## ZrTa2TiSi2 (space group Cm)
MACE-MPA-0 (machine-learned potential) results
minimum optical phonon frequency ω_min at the Γ point (imaginary modes negative): 76.25 cm⁻¹

## GaBr2I (space group P-1), at 2 GPa
r2SCAN+D3(BJ) results
a-axis length: 6.641 Å
unit cell dimension b: 6.669 Å
cell length c: 7.380 Å
ρ: 4.794 g/cc
average nearest-neighbor distance ⟨dNN⟩: 2.358 Å

## Cd3ZnS4 (space group P-43m), pressure: 3 GPa
WC results
atomic volume: 22.2 Å³/atom

## rhombohedral aluminum carbide, uniaxial strain ε = -1.2% along [11-20]
HSE results
theoretical E_gap: 2.07 eV
lab value: unstrained Al4C3 (R-3m): band gap 2.0 eV (approximate value)

## wolframite-type scandium tantalate (space group P2/c), +1.5% equibiaxial strain in (010)
SevenNet-0 (machine-learned potential) results
remark: without LO-TO splitting
highest optical phonon frequency at Γ: 772 cm⁻¹

## Zr2Ni2Sn (space group Cmmm), +1.5% biaxial strain in the (010) plane
GGA-PBEsol results
N(E) within ~0.2 eV of EF: 0.667 states/eV per atom
strain energy: 5.531 meV atom⁻¹
half-trace of the in-plane stress tensor (compression negative): 3.319 GPa

## CuNbO3 (space group C2/m), -1% equibiaxial strain in (001)
r²SCAN results
minimum optical phonon frequency ω_min at the Γ point (imaginary modes negative): 38.79 cm⁻¹

## In4AlP4Sb (space group Imm2), -0.75% uniaxial strain along [010]
r²SCAN results
theoretical minimum direct band gap: 0.654 eV

## In3AlSb4 (space group R3m)
GGA-PBEsol results
atomic volume: 33.2 Å³/atom

## Ti3In (space group I4/mmm), uniaxial strain ε = -1% along [001]
r²SCAN results
a-axis length: 4.064 Å
cell length c: 8.683 Å
ρ: 5.984 g/cc
average nearest-neighbor distance ⟨dNN⟩: 2.874 Å
minimum first-shell distance around Ti: 2.874 Å
longest center-to-vertex distance in the Ti coordination polyhedron: 2.973 Å

## In2AlPAs2 (space group P3m1)
r²SCAN results
minimum optical phonon frequency ω_min at the Γ point (imaginary modes negative): 47.78 cm⁻¹
lattice thermal conductivity (κxx + κyy + κzz)/3 at 300 K: 24.57 W m⁻¹ K⁻¹
κL (⊥ c, 300 K): 27.02 W m⁻¹ K⁻¹
lattice contribution to the c-axis thermal conductivity at 300 K: 19.68 W m⁻¹ K⁻¹
Tr(κL)/3 at 300 K with zero isotopic mass variance: 24.64 W m⁻¹ K⁻¹

## sodium metaborate (space group Cmc21), uniaxial strain ε = +3% along [010]
vdW-DF3-opt2 results
remark: doubtful: it relaxed to a cell whose proportions differ from the given one's by over 8%
strain energy: 2.572 meV atom⁻¹
uniaxial stress (+ tensile, − compressive): 2.231 GPa